Relaxed structures from a DFT study of an O vacancy near the interface of HfO2/SiO2 on Si(001) (model 2)

They can include metastable forms and reference structures, such as a clean host or a free molecule. Learned potentials proposed many of the starting structures, and made any amorphous part.

A periodic cell (H4Hf33O129Si122), relaxed in r2SCAN:
288
Lattice="10.8885 0 0 0 10.8885 0 -0.2638 -0.329 39.0348" pbc="T T T"
O 7.936 8.001 0.2
O 2.731 8.081 0.271
O 2.641 2.586 0.377
Si 7.337 1.642 0.63
Si 1.635 6.915 0.625
Si 9.008 9.192 0.56
Si 8.956 3.453 0.718
Si 6.822 6.901 0.688
Si 3.831 9.208 0.747
Si 1.548 1.444 0.783
Si 3.709 3.731 0.831
Si 10.758 8.044 1.745
Si 5.448 2.54 1.849
Si 8.012 5.252 1.906
Si 10.745 2.558 1.98
Si 8.076 10.777 2.038
Si 2.591 5.33 2.099
Si 5.353 8.052 2.089
Si 2.658 10.74 2.055
Si 9.444 6.652 3.2
Si 4.081 1.223 3.314
Si 6.68 3.931 3.319
Si 1.203 9.352 3.271
Si 9.496 1.162 3.395
Si 1.18 3.961 3.364
Si 4.009 6.649 3.412
Si 6.686 9.454 3.4
Si 2.648 2.59 4.634
Si 8.098 8.018 4.625
Si 8.078 2.568 4.662
Si 5.353 5.265 4.726
Si 10.738 5.333 4.688
Si 2.588 8.024 4.667
Si 10.825 10.693 4.728
Si 5.334 10.772 4.763
Si 1.313 1.206 6.016
Si 9.409 3.939 6.038
Si 1.25 6.661 6.035
Si 6.735 6.658 6.014
Si 3.948 9.377 6.049
Si 6.728 1.237 6.063
Si 3.974 3.925 6.064
Si 9.433 9.35 6.053
Si 5.366 2.585 7.415
Si 10.815 2.568 7.354
Si 2.613 5.306 7.396
Si 8.063 5.301 7.398
Si 5.342 8.003 7.367
Si 10.796 8.001 7.411
Si 2.623 10.742 7.416
Si 8.071 10.734 7.395
Si 4.008 1.206 8.743
Si 9.449 1.216 8.727
Si 1.263 3.931 8.739
Si 6.704 9.354 8.734
Si 6.719 3.957 8.779
Si 9.429 6.643 8.757
Si 3.984 6.66 8.76
Si 1.259 9.368 8.764
Si 2.655 2.582 10.071
Si 8.13 2.605 10.106
Si 5.345 5.307 10.129
Si 10.775 5.274 10.101
Si 2.632 8.027 10.136
Si 8.066 8 10.107
Si 5.354 10.717 10.083
Si 10.749 10.702 10.092
Si 1.261 1.194 11.341
Si 6.759 1.191 11.372
Si 1.224 6.641 11.445
Si 4.008 3.918 11.472
Si 9.466 3.956 11.545
Si 6.723 6.654 11.493
Si 4.014 9.392 11.494
Si 9.394 9.351 11.499
Si 2.58 -0.099 12.744
Si 5.441 2.516 12.744
Si 0.015 2.522 12.776
Si 2.597 5.292 12.775
Si 8.031 10.758 12.821
Si 8.048 5.308 12.916
Si 10.741 7.961 12.851
Si 5.41 8.051 12.858
Si 9.489 1.198 14.095
Si 3.967 1.266 14.065
Si 3.988 6.651 14.089
Si 1.257 9.384 14.085
Si 1.364 3.849 14.19
Si 6.721 3.831 14.228
Si 9.351 6.7 14.348
Si 6.667 9.492 14.298
Si 4.953 4.925 15.298
Si 10.544 4.924 15.348
Si 3.392 3.14 15.389
Si 2.796 8.198 15.368
Si 10.642 10.557 15.429
Si 8.376 2.672 15.519
Si 4.882 10.555 15.509
Si 8.282 8.467 15.669
O 9.42 3.872 15.898
O 3.87 9.32 15.899
O 9.526 9.48 16.003
H 0.397 0.307 16.609
O 2.048 7.519 16.647
O 0.522 5.299 16.653
H 5.248 5.263 16.72
O 5.093 0.433 16.94
O 8.055 1.873 16.903
O 3.838 2.75 16.95
O 7.557 8.303 17.146
Si 1.229 6.432 17.501
Si 4.679 1.711 17.86
O 0.022 7.198 18.243
Si 7.622 1.438 18.406
O 2.252 5.585 18.439
O 7.559 10.691 18.47
O 6.109 2.072 18.58
Si 7.606 9.08 18.577
O 3.921 7.461 19.002
O 3.59 1.501 19.068
O 4.253 9.991 19.34
O 8.947 8.617 19.354
O 8.696 1.98 19.495
O 6.374 8.502 19.493
Si 3.166 6.159 19.626
Si 10.344 7.843 19.597
Si 4.794 8.554 19.81
Si 3.681 0.351 20.167
O 4.33 5.2 20.162
O 0.596 8.737 20.243
O 10.471 3.781 20.533
O 9.931 6.6 20.619
Si 9.68 2.359 20.762
O 6.91 5.733 20.834
O 2.103 6.51 20.825
O 2.28 -0.13 20.868
O -0.083 1.15 20.973
Si 5.486 5.108 21.292
O 4.621 0.77 21.391
O 4.252 8.379 21.353
Hf 2.03 8.452 21.596
O 5.561 3.558 21.703
Hf 0.275 5.166 21.833
Hf 8.298 6.683 21.824
O 6.99 10.554 21.797
Si 1.105 0.54 21.876
O 8.78 2.371 22.121
O 9.097 8.776 22.238
Si 5.632 0.272 22.511
O 6.803 7.981 22.55
O 0.773 9.996 22.623
Si 7.65 9.381 22.703
O 5.104 5.793 22.766
O 0.63 7.249 22.826
O 1.768 1.54 22.919
O 9.263 5.347 22.855
O 0.034 3.586 23.028
O 2.074 4.933 23.096
O 2.866 8.164 23.447
O 5.971 1.506 23.514
Hf 4.882 7.816 23.542
Hf 5.403 3.563 23.648
O 5.193 10.007 23.578
Hf 10.523 8.771 23.828
Hf 9.117 3.231 23.871
Hf 1.627 3.133 24.158
O 7.235 3.945 24.217
O 7.825 9.919 24.225
O 3.684 2.883 24.438
Hf 2.064 6.493 24.415
O 9.031 7.619 24.631
O 3.92 6.606 25.117
O 6.126 7.887 25.147
O 8.217 1.813 25.222
O -0.088 2.298 25.236
O 0.603 5.191 25.248
Hf 6.46 0.393 25.316
O 10.627 10.127 25.347
O 0.698 7.742 25.428
O 5.333 4.473 25.819
O 9.162 4.299 25.869
Hf 9.89 6.242 25.939
Hf 7.836 8.566 26.069
O 5.78 2.071 26.173
O 2.03 3.466 26.206
Hf 9.671 0.809 26.291
Hf 7.23 3.605 26.387
Hf 3.932 2.992 26.534
Hf 5.722 6.396 26.495
O 5.262 10.275 26.466
O 7.996 10.548 26.632
Hf 0.152 3.671 27.001
Hf 0.675 9.134 27.037
O 9.543 7.959 27.18
O 2.611 9.107 27.342
O 3.281 1.285 27.415
O 9.672 2.279 27.695
O 6.904 5.141 27.657
O 6.796 7.765 27.682
O 10.496 5.523 27.774
O -0.026 -0.037 27.876
Hf 4.23 10.297 28.145
O 7.155 2.751 28.361
O 3.811 3.812 28.502
O 1.026 2.755 28.594
O 0.708 7.901 28.656
O 4.476 8.368 29.095
O 6.28 10.167 29.093
Hf 9.83 7.044 29.206
Hf 2.863 2.119 29.294
O 4.512 0.955 29.529
Hf 10.487 1.325 29.457
Hf 2.53 8.069 29.458
Hf 6.535 1.262 29.623
Hf 7.068 4.447 29.559
Hf 6.426 8.211 29.625
O 2.504 10.095 29.643
O 8.568 0.734 29.661
O 8.743 5.454 29.823
O 5.798 6.042 29.927
O 8.553 8.461 29.938
O 5.591 3.175 30.399
Hf 4.144 4.819 30.359
O 2.768 6.223 30.396
O 1.491 1.314 30.584
O -0.164 6.39 30.904
O 10.483 10.527 30.859
O 2.805 3.397 31.031
O 10.412 2.839 31.088
Hf 8.5 10.282 31.244
O 1.696 8.317 31.303
O 7.819 3.755 31.424
Hf 1.605 10.301 31.44
O 6.996 1.048 31.57
Hf 9.623 4.721 31.599
O 6.768 9.053 31.618
Hf 1.255 2.746 32.131
O 5.026 4.784 32.28
Hf 1.473 6.514 32.252
O 3.369 10.306 32.305
Hf 6.194 2.818 32.404
O 0.678 4.606 32.56
O 5.236 7.488 32.808
O 4.662 1.643 32.916
O 1.141 0.78 33.061
Si 6.196 8.747 33.127
O 8.841 10.337 33.219
O 8.948 5.394 33.327
Si 4.7 6.035 33.307
O 3.103 6.132 33.344
Si 4.243 0.173 33.405
O 0.504 7.495 33.63
O 5.457 10.043 33.777
O 7.429 8.401 34.141
O 6.552 3.311 34.274
O 1.585 2.67 34.483
Si 1.736 0.986 34.563
O 5.535 5.757 34.644
Si 8.542 9.529 34.591
O 3.234 0.438 34.702
Si 9.197 5.166 34.898
O 10.155 3.838 35.053
Si -0.003 7.633 35.14
O 9.922 8.933 35.224
Si 6.366 4.526 35.298
Si 0.759 3.607 35.606
O 9.972 6.384 35.602
O 0.805 0.427 35.739
O 1.592 4.942 35.807
O 7.843 4.991 35.754
O 7.881 10.383 35.82
O 1.306 7.571 36.133
O 5.47 4.215 36.605
Si 1.914 6.204 36.783
O 0.683 2.704 36.945
O 3.535 6.208 36.939
O 9.491 1.089 37.089
Si 0.203 1.154 37.066
Si 8.325 -0.023 37.293
Si 4.651 5.205 37.587
O 7.096 0.678 38.114
O 1.132 5.908 38.186
O 8.975 9.651 38.174
O 0.793 0.469 38.393
H 9.08 3.51 38.37
O 5.729 6.089 38.405
O 3.852 4.177 38.514
H 4.192 9.472 38.571

A periodic cell (H4Hf33O129Si122), relaxed in r2SCAN:
288
Lattice="10.8885 0 0 0 10.8885 0 -0.2638 -0.329 39.0348" pbc="T T T"
O 7.932 7.998 0.187
O 2.712 8.084 0.269
O 2.647 2.584 0.362
Si 7.342 1.646 0.635
Si 1.623 6.911 0.619
Si 9.002 9.188 0.555
Si 8.96 3.453 0.719
Si 6.821 6.89 0.666
Si 3.822 9.204 0.739
Si 1.557 1.435 0.759
Si 3.72 3.729 0.802
Si 10.75 8.04 1.744
Si 5.446 2.539 1.845
Si 8.01 5.252 1.901
Si 10.751 2.546 1.965
Si 2.656 10.738 2.049
Si 8.071 10.771 2.036
Si 2.595 5.324 2.078
Si 5.349 8.041 2.07
Si 9.439 6.649 3.199
Si 4.078 1.22 3.309
Si 6.677 3.929 3.314
Si 1.185 3.953 3.348
Si 1.199 9.35 3.265
Si 9.497 1.156 3.387
Si 4.006 6.642 3.4
Si 6.678 9.443 3.391
Si 2.644 2.584 4.631
Si 8.09 8.012 4.623
Si 8.075 2.562 4.654
Si 5.347 5.261 4.721
Si 10.737 5.324 4.678
Si 2.584 8.017 4.658
Si 10.82 10.687 4.725
Si 5.329 10.763 4.756
Si 1.307 1.201 6.014
Si 9.405 3.934 6.032
Si 1.244 6.656 6.029
Si 6.727 6.652 6.013
Si 3.941 9.371 6.044
Si 6.722 1.23 6.057
Si 3.968 3.921 6.061
Si 9.426 9.345 6.051
Si 5.359 2.578 7.412
Si 10.806 2.562 7.353
Si 2.603 5.3 7.393
Si 8.057 5.293 7.395
Si 5.332 7.997 7.366
Si 10.789 7.996 7.409
Si 2.615 10.735 7.415
Si 8.063 10.729 7.394
Si 3.999 1.2 8.743
Si 9.438 1.212 8.728
Si 1.253 3.925 8.739
Si 6.694 9.348 8.732
Si 6.71 3.95 8.78
Si 9.422 6.636 8.754
Si 3.971 6.655 8.759
Si 1.249 9.366 8.769
Si 2.642 2.575 10.072
Si 8.119 2.598 10.112
Si 5.328 5.299 10.127
Si 10.765 5.266 10.103
Si 2.621 8.021 10.14
Si 8.056 7.991 10.102
Si 5.344 10.71 10.083
Si 10.738 10.704 10.099
Si 1.246 1.199 11.357
Si 6.745 1.183 11.378
Si 1.213 6.633 11.449
Si 3.991 3.911 11.475
Si 6.706 6.647 11.486
Si 9.381 9.345 11.496
Si 4.002 9.39 11.498
Si 9.455 3.951 11.551
Si 5.42 2.504 12.748
Si 2.566 -0.103 12.752
Si 0.005 2.532 12.804
Si 2.583 5.284 12.786
Si 10.725 7.955 12.848
Si 8.017 10.746 12.825
Si 8.021 5.297 12.909
Si 5.403 8.048 12.857
Si 9.476 1.183 14.098
Si 3.947 1.261 14.083
Si 3.986 6.644 14.085
Si 1.246 9.371 14.088
Si 6.702 3.814 14.229
Si 1.352 3.865 14.234
Si 9.317 6.697 14.33
Si 6.651 9.486 14.311
Si 4.948 4.922 15.305
Si 3.388 3.139 15.415
Si 10.494 4.935 15.354
Si 2.787 8.18 15.366
Si 10.633 10.545 15.431
Si 8.351 2.644 15.522
Si 4.863 10.546 15.525
Si 8.27 8.461 15.681
O 9.386 3.854 15.873
O 3.852 9.307 15.912
O 9.517 9.471 16.007
H 0.39 0.298 16.61
O 2.039 7.462 16.62
H 5.251 5.268 16.723
O 0.34 5.368 16.715
O 8.056 1.864 16.925
O 5.09 0.422 16.956
O 3.848 2.746 16.973
O 7.567 8.289 17.169
Si 1.149 6.466 17.513
Si 4.679 1.699 17.884
O 0.02 7.362 18.242
Si 7.626 1.422 18.428
O 2.104 5.554 18.464
O 7.579 10.674 18.492
O 6.111 2.05 18.604
Si 7.545 9.063 18.602
O 3.891 7.314 18.922
O 3.589 1.492 19.092
O 3.994 9.91 19.175
O 6.231 8.548 19.43
O 8.698 1.955 19.528
O 8.817 8.524 19.474
Si 3.065 6.101 19.629
Si 10.308 7.871 19.638
Si 4.634 8.52 19.692
Si 3.589 0.266 20.111
O 4.163 5.097 20.217
O 0.509 8.767 20.357
O 10.474 3.753 20.578
O 9.941 6.554 20.578
Si 9.643 2.359 20.818
O 6.757 5.693 20.796
O 2.003 6.506 20.823
O 2.203 -0.108 20.895
O 10.731 1.138 21.14
O 4.086 8.398 21.221
O 4.633 0.54 21.303
Si 5.345 5.075 21.33
O 5.516 3.51 21.68
Hf 8.219 6.616 21.683
Hf 2.007 8.426 21.665
Hf 0.265 5.204 21.828
O 6.96 10.303 21.785
Si 1.083 0.524 21.97
O 8.685 2.445 22.139
O 9.059 8.658 22.337
Si 5.56 -0.049 22.449
O 6.803 7.79 22.698
O 0.781 9.979 22.741
O 9.18 5.35 22.775
O 4.974 5.813 22.752
Si 7.599 9.217 22.795
O 0.574 7.237 22.904
O 1.804 1.549 22.97
O 0.004 3.643 23.086
O 2.001 4.986 23.12
O 5.952 1.213 23.424
O 2.909 8.022 23.468
O 5.082 9.721 23.497
Hf 5.511 3.191 23.581
Hf 4.918 7.627 23.755
Hf 9.078 3.363 23.861
Hf 10.457 8.726 23.892
Hf 1.64 3.168 24.156
O 7.112 4.094 24.267
O 7.714 9.853 24.283
O 3.735 3.284 24.404
Hf 2.046 6.479 24.506
O 8.953 7.567 24.848
O 8.229 1.911 25.233
O -0.078 2.339 25.248
Hf 6.592 0.499 25.349
O 0.685 5.204 25.425
O 3.834 6.594 25.365
O 6.085 7.673 25.441
O 10.591 10.136 25.362
O 0.657 7.746 25.486
O 9.207 4.43 25.708
O 5.731 2.284 25.792
Hf 9.988 6.281 26.105
O 2.051 3.341 26.188
Hf 7.779 8.623 26.216
Hf 9.743 0.89 26.292
Hf 7.303 3.766 26.42
Hf 3.99 3.127 26.547
O 5.444 10.305 26.462
O 5.416 4.727 26.603
O 8.073 10.616 26.635
Hf 0.218 3.69 27.035
Hf 0.737 9.222 27.049
Hf 5.137 6.662 27.142
O 2.654 9.345 27.074
O 9.51 7.982 27.288
O 3.443 1.333 27.361
O 7.796 5.225 27.647
O 9.656 2.381 27.691
O 6.915 7.742 27.787
O 0.015 0.057 27.858
O 10.529 5.507 27.913
Hf 4.213 10.34 28.066
O 7.009 2.777 28.209
O 3.724 3.752 28.481
O 1.062 2.729 28.568
O 0.784 7.98 28.646
O 4.589 8.302 28.756
O 6.338 10.217 29.088
Hf 2.902 2.085 29.276
Hf 9.862 7.119 29.271
Hf 7.181 4.534 29.448
O 5.729 5.966 29.385
Hf 2.652 7.877 29.388
O 4.538 0.925 29.544
Hf 10.51 1.386 29.473
Hf 6.539 1.338 29.608
Hf 6.521 8.361 29.649
O 2.642 9.97 29.558
O 8.575 0.84 29.657
O 8.622 8.628 29.958
O 8.546 5.838 30.144
Hf 4.129 4.86 30.15
O 5.631 3.248 30.293
O 1.53 1.286 30.535
O 2.892 6.29 30.656
O -0.04 6.302 30.841
O 10.514 10.598 30.842
O 10.475 2.891 31.044
O 2.825 3.411 30.962
O 7.897 3.713 31.256
O 1.655 8.295 31.258
Hf 1.674 10.255 31.349
Hf 8.543 10.391 31.264
O 6.985 1.116 31.557
Hf 9.643 4.764 31.613
O 6.815 9.147 31.62
Hf 1.31 2.766 32.096
O 5.117 4.948 32.096
O 3.424 10.352 32.233
Hf 6.192 2.914 32.307
Hf 1.523 6.52 32.295
O 0.706 4.607 32.596
O 5.222 7.599 32.72
O 4.658 1.735 32.841
O 1.183 0.776 32.998
Si 6.202 8.83 33.109
Si 4.739 6.112 33.207
O 8.864 10.392 33.241
Si 4.266 0.255 33.339
O 8.94 5.358 33.339
O 3.153 6.149 33.409
O 0.5 7.527 33.635
O 5.487 10.143 33.742
O 7.418 8.451 34.127
O 6.557 3.39 34.175
O 1.583 2.671 34.447
Si 1.746 0.987 34.508
O 5.634 5.849 34.516
O 3.261 0.485 34.642
Si 8.543 9.562 34.596
Si 9.202 5.154 34.916
O 10.158 3.832 35.079
Si -0.013 7.647 35.141
Si 6.369 4.59 35.219
O 9.905 8.941 35.239
Si 0.777 3.601 35.59
O 9.966 6.389 35.593
O 0.831 0.417 35.695
O 1.597 4.944 35.801
O 7.84 4.983 35.759
O 7.875 10.405 35.827
O 1.29 7.578 36.142
O 5.413 4.277 36.482
Si 1.901 6.209 36.78
O 0.725 2.685 36.921
Si 0.239 1.137 37.033
O 3.519 6.232 36.957
O 9.526 1.079 37.076
Si 8.342 -0.011 37.295
Si 4.646 5.211 37.55
O 7.118 0.698 38.115
O 1.117 5.903 38.182
O 8.979 9.656 38.176
O 0.83 0.452 38.363
H 9.076 3.501 38.366
O 5.747 6.062 38.376
O 3.889 4.146 38.475
H 4.179 9.467 38.561

A periodic cell (H4Hf33O129Si122), relaxed in r2SCAN:
288
Lattice="10.8885 0 0 0 10.8885 0 -0.2638 -0.329 39.0348" pbc="T T T"
O 7.937 7.99 0.183
O 2.731 8.072 0.236
O 2.649 2.579 0.339
Si 9.011 9.179 0.544
Si 7.339 1.629 0.619
Si 1.641 6.896 0.571
Si 1.558 1.428 0.725
Si 8.956 3.442 0.704
Si 6.825 6.885 0.667
Si 3.832 9.194 0.723
Si 3.731 3.715 0.782
Si 10.765 8.024 1.717
Si 5.449 2.526 1.838
Si 10.754 2.538 1.945
Si 8.012 5.241 1.895
Si 2.656 10.731 2.025
Si 8.079 10.763 2.026
Si 2.604 5.317 2.05
Si 5.353 8.038 2.068
Si 9.448 6.643 3.186
Si 1.203 9.342 3.248
Si 4.076 1.21 3.298
Si 1.191 3.949 3.328
Si 6.678 3.921 3.309
Si 9.501 1.154 3.377
Si 4.005 6.635 3.389
Si 6.684 9.441 3.386
Si 2.646 2.581 4.621
Si 8.098 8.009 4.616
Si 8.08 2.559 4.651
Si 5.348 5.257 4.716
Si 10.746 5.319 4.668
Si 2.587 8.014 4.651
Si 10.825 10.682 4.713
Si 5.332 10.761 4.751
Si 1.309 1.199 6.008
Si 9.411 3.934 6.029
Si 1.248 6.655 6.026
Si 6.731 6.651 6.008
Si 9.431 9.345 6.047
Si 3.944 9.368 6.041
Si 6.725 1.23 6.056
Si 3.97 3.918 6.058
Si 5.362 2.579 7.414
Si 10.811 2.562 7.353
Si 2.608 5.301 7.394
Si 8.062 5.295 7.394
Si 5.338 7.997 7.367
Si 10.793 7.996 7.409
Si 2.619 10.736 7.413
Si 8.067 10.73 7.395
Si 4.002 1.201 8.747
Si 9.442 1.215 8.734
Si 1.256 3.927 8.742
Si 6.698 9.351 8.738
Si 6.714 3.954 8.783
Si 9.424 6.641 8.759
Si 3.977 6.657 8.765
Si 1.252 9.369 8.771
Si 2.646 2.578 10.08
Si 8.122 2.604 10.119
Si 5.338 5.306 10.138
Si 10.768 5.272 10.109
Si 2.624 8.026 10.146
Si 8.06 7.999 10.113
Si 5.348 10.715 10.092
Si 10.744 10.707 10.107
Si 1.251 1.203 11.368
Si 6.748 1.191 11.39
Si 3.997 3.916 11.484
Si 1.214 6.64 11.459
Si 6.714 6.658 11.505
Si 4.005 9.394 11.51
Si 9.383 9.354 11.512
Si 9.457 3.96 11.562
Si 2.573 -0.096 12.768
Si 0.005 2.537 12.812
Si 5.427 2.515 12.765
Si 2.587 5.291 12.793
Si 8.021 10.761 12.844
Si 8.034 5.313 12.933
Si 10.726 7.962 12.867
Si 5.405 8.056 12.879
Si 9.476 1.204 14.123
Si 3.953 1.274 14.101
Si 3.986 6.646 14.104
Si 1.245 9.381 14.103
Si 6.708 3.832 14.248
Si 1.352 3.872 14.236
Si 6.65 9.505 14.331
Si 9.329 6.711 14.372
Si 4.94 4.918 15.329
Si 3.369 3.14 15.437
Si 10.523 4.949 15.393
Si 2.79 8.191 15.38
Si 10.636 10.56 15.449
Si 8.359 2.679 15.551
Si 4.859 10.566 15.556
Si 8.263 8.487 15.709
O 9.407 3.877 15.919
O 3.857 9.317 15.917
O 9.515 9.494 16.03
H 0.4 0.31 16.625
H 5.242 5.266 16.747
O 0.437 5.355 16.732
O 2.066 7.496 16.662
O 5.033 0.424 17.007
O 8.028 1.908 16.95
O 3.772 2.735 17.008
O 7.541 8.346 17.193
Si 1.169 6.5 17.544
Si 4.626 1.71 17.925
O -0.007 7.369 18.226
O 7.54 -0.155 18.523
Si 7.585 1.482 18.455
O 6.063 2.095 18.616
O 2.117 5.665 18.566
Si 7.56 9.121 18.627
O 3.861 7.484 19.117
O 3.567 1.521 19.168
O 8.883 8.641 19.436
O 4.176 10.004 19.444
O 6.316 8.542 19.528
O 8.628 2.058 19.56
Si 10.326 7.923 19.626
Si 3.052 6.223 19.743
Si 4.746 8.577 19.916
Si 3.616 0.367 20.27
O 4.168 5.206 20.276
O 0.565 8.796 20.319
O 10.448 3.841 20.589
O 9.94 6.622 20.586
Si 9.628 2.433 20.82
O 6.775 5.822 20.799
O 2.203 -0.09 20.971
O 10.71 1.185 21.012
O 2.004 6.595 20.953
Si 5.404 5.146 21.317
O 4.55 0.734 21.523
O 4.25 8.404 21.472
O 5.545 3.594 21.702
Hf 8.248 6.733 21.734
O 6.958 10.501 21.721
Hf 0.239 5.278 21.849
Hf 1.931 8.543 21.765
Si 0.992 0.579 21.942
O 8.754 2.488 22.196
O 9.1 8.674 22.234
Si 5.681 0.263 22.533
O 6.821 8.002 22.673
Si 7.705 9.404 22.671
O 0.651 10.053 22.714
O 5.069 5.799 22.824
O 1.645 1.618 22.946
O 9.19 5.475 22.851
O 0.555 7.399 23.009
O -0.007 3.746 23.081
O 2.032 5.064 23.163
O 6.09 1.532 23.468
Hf 5.392 3.545 23.64
Hf 4.912 7.754 23.648
O 2.909 8.236 23.572
O 5.394 10.034 23.71
Hf 9.108 3.371 23.936
O 8.167 10.129 24.044
Hf 1.617 3.229 24.145
Hf 10.341 8.912 24.062
O 3.671 2.808 24.333
O 7.184 4.027 24.29
Hf 1.947 6.6 24.514
O 8.921 7.777 25.009
Hf 6.686 0.401 25.231
O -0.131 2.454 25.228
O 3.818 6.552 25.192
O 8.258 1.894 25.277
O 6.126 7.555 25.318
O 0.622 5.264 25.37
O 0.072 10.305 25.432
O 0.634 7.874 25.648
O 5.197 4.367 25.887
O 9.08 4.514 25.936
O 5.821 1.954 26.148
Hf 9.942 6.375 26.136
O 2.046 3.388 26.164
Hf 9.797 0.872 26.291
Hf 3.902 2.715 26.447
Hf 7.161 3.609 26.405
Hf 7.458 8.578 26.509
O 5.711 10.04 26.462
O 8.208 10.5 26.541
Hf 5.161 6.276 26.758
Hf 0.222 3.748 27.044
O 3.3 0.913 27.194
Hf 1.199 9.479 27.16
O 3.077 8.739 27.285
O 6.835 5.238 27.545
O 8.934 7.565 27.51
O 9.716 2.363 27.693
O 0.036 0.081 27.892
O -0.18 5.594 27.883
O 6.217 7.751 27.884
Hf 4.497 10.09 28.145
O 7.231 2.795 28.307
O 3.84 3.406 28.363
O 1.105 2.713 28.532
O 0.733 8.095 28.51
O 6.437 10.066 29.103
Hf 2.806 1.718 29.159
Hf 2.715 7.618 29.199
O 2.354 10.277 29.175
Hf 9.905 7.143 29.305
O 4.631 0.849 29.368
Hf 10.46 1.392 29.448
Hf 7.15 4.487 29.529
O 8.594 0.708 29.599
Hf 6.604 1.261 29.561
O 4.384 8.574 29.661
O 8.853 5.452 29.751
Hf 6.332 8.076 29.938
Hf 4.099 4.628 30.047
O 5.864 5.977 29.994
O 8.478 8.376 30.111
O 5.673 3.14 30.282
O 2.677 5.949 30.418
O 1.391 1.245 30.523
O 10.475 10.405 30.782
O 2.886 3.147 30.854
O 10.432 2.85 31.044
O -0.176 6.457 31.003
O 1.867 8.209 31.032
Hf 1.61 10.179 31.169
Hf 8.498 10.278 31.228
O 7.84 3.815 31.381
O 7.042 1.092 31.498
Hf 9.681 4.731 31.572
O 6.72 9.223 31.68
Hf 1.325 2.699 32.035
O 3.36 10.427 32.037
O 4.938 4.673 32.158
Hf 1.556 6.53 32.206
Hf 6.17 2.833 32.335
O 0.796 4.587 32.464
O 5.439 7.362 32.528
O 1.085 0.701 32.915
O 4.763 1.557 32.947
Si 4.76 5.977 33.133
Si 6.17 8.703 33.122
O 8.844 10.328 33.202
Si 4.178 0.107 33.297
O 8.998 5.407 33.282
O 3.199 6.261 33.301
O 0.595 7.593 33.565
O 5.228 9.84 33.774
O 7.4 8.411 34.144
O 6.61 3.339 34.184
Si 1.639 0.898 34.423
O 1.563 2.6 34.369
O 5.607 5.769 34.482
O 3.126 0.326 34.555
Si 8.547 9.521 34.573
Si 9.244 5.163 34.847
O 10.181 3.822 34.99
Si 0.052 7.646 35.071
Si 6.412 4.558 35.2
O 9.92 8.902 35.194
Si 0.792 3.567 35.515
O 10.058 6.368 35.518
O 0.729 0.39 35.643
O 1.636 4.899 35.738
O 7.881 5.019 35.695
O 7.898 10.382 35.804
O 1.349 7.551 36.079
O 5.498 4.258 36.498
Si 1.935 6.17 36.722
O 0.721 2.667 36.856
O 3.552 6.181 36.908
Si 0.211 1.13 36.999
O 9.499 1.089 37.091
Si 8.333 -0.026 37.282
Si 4.682 5.185 37.535
O 7.1 0.668 38.101
O 1.149 5.886 38.129
O 8.98 9.644 38.161
O 0.834 0.455 38.321
H 9.071 3.505 38.355
O 5.746 6.063 38.38
O 3.92 4.115 38.452
H 4.201 9.462 38.553
